Simulation summary

r2SCAN+rVV10//rev-vdW-DF2 gives the reaction Ru(acac)2(CO)2* → Ru(CH3C(O)CC(CH3)O)(acac)(CO)2* + H* on Al-terminated RuAl(100) precovered with 2.5 CH3 per nm² (1.61 nm² cell, acac: acetylacetonate) (remark: the same calculation in rev-vdW-DF2 missed its lab check on clean surfaces' barriers; the barrier may be far too high, as the path may not begin at the reactant's lowest pose) an activation energy from the adsorbed reactant of 1.46 eV.
HSE06 on r2SCAN+rVV10 geometries gives tetragonal (P42/nmc) ZrO2 with La on 6.25% of the cation sites and Nb on 6.25% of the cation sites (clamped to the polar phase's (001) plane at -2% biaxial strain, in its own lowest orientation, one quasi-random Zr28La2Nb2O64 cell) (remark: the same calculation in r2SCAN+rVV10 missed its lab check) an energy difference from the polar Pca2_1 film, E − E_film(Pca2_1) of -8.4 meV per formula unit.
transition-state theory on r2SCAN+rVV10 with PBEsol's prefactor gives one adsorbed rhodium atom at a step with a triangular microfacet (B type) on the (111) surface of platinum (remark: this method missed its lab check on barriers; functionals disagree on its spin; the slab's magnetism may be an artefact; the prefactor is assumed, and may be tenfold off) a per-path rate constant for interlayer exchange down the step at 25 °C of 14000 s⁻¹, a per-path rate constant for interlayer exchange down the step at 100 °C of 660000 s⁻¹, a per-path rate constant for interlayer exchange down the step at 250 °C of 5.1e+07 s⁻¹ and a per-path rate constant for interlayer exchange down the step at 400 °C of 5.7e+08 s⁻¹.
DFT-HSE06 gives the Fe_i defect in α-aluminum oxide (ground-state configuration in each charge state) (remark: the supercell may bias an open shell's anisotropy; not checked against measurements) a rate of change of the formation energy with equibiaxial tensile strain in (001), charge +3, Fermi level at the top of the valence band of 85 meV/% and a formation energy change per unit tensile strain under [100] uniaxial stress, q = +3, E_F at the valence band maximum of 30 meV/%.
r2SCAN on HSE06 geometries gives the Au_i defect in α-gallium(III) nitride (charge 0, spin 1/2, about C1 symmetry, nucleus: N with 4 Ga at 1.93 to 1.98 Å, 3.08 Å from the atom with the most spin) (remark: in a test radical the isotropic part was over 25% off the all-electron value) an a_iso(¹⁴N) of 27.9 MHz and an axial part b of the ¹⁴N hyperfine interaction (A∥ = a_iso + 2b) of 2.55 MHz.
transition-state theory on r2SCAN+rVV10 predicts that the reaction Sn-O + NH3 → Sn-NH2 + H-O of one molecule with one Sn-O bond in non-crystalline ZnSnO3 (for cleavage of one typical Sn–O bond of length 2.06 Å, Sn center bound to 6 O, departing O bound to 2 Zn and 2 Sn, angles at O of 91°, 98° and 104° to the bond) (remark: not checked against measurements; a learned potential made the glass; other bonds change too; may be several orders of magnitude too high; the search is unsure in glasses with a metal; includes the molecule's move from another atom, where it may react more easily; rough, as the saddle's unstable mode wasn't resolved; the attacked bond doesn't fully break; no tunnelling or back reaction) has a lg k at 25 °C (rate constant k in s⁻¹, reactant molecule already beside the bond) of 2.4.
ωB97X-D3(BJ) gives the reaction of SiH2FN(CH3)2 with HF to form SiHF2N(CH3)2 and H2 in the gas phase a d(Si–F) of the new bond in the first product of 1.60 angstrom, a Mayer bond order of the first product's new silicon–fluorine bond of 1.12, a Hirshfeld charge q(Si) in the first product of 0.52 e, an internuclear distance R(H–H) of the bond created in the second product of 0.76 angstrom and a Mayer bond order of the new H-H bond in the second product of 1.00.
DFT-r2SCAN predicts that the V_B defect in h-boron nitride (total magnetization (μB): 1 for q = 0, 2 for q = -1) (remark: may be a broken-symmetry spin state; such values missed their lab check) has a relaxation energy in charge state 0, from the equilibrium geometry of charge state -1 of 0.39 eV, a Huang–Rhys S of the final charge state 0 after a vertical transition at the geometry of charge state -1 of 4.4, an accepting-mode phonon energy ħΩ for charge state 0, along the 0/-1 configuration coordinate of 72 meV, a relaxation energy in charge state -1, from the equilibrium geometry of charge state 0 of 0.40 eV, a Huang–Rhys S of the final charge state -1 after a vertical transition at the geometry of charge state 0 of 4.5 and an accepting-mode phonon energy ħΩ for charge state -1, along the 0/-1 configuration coordinate of 72 meV.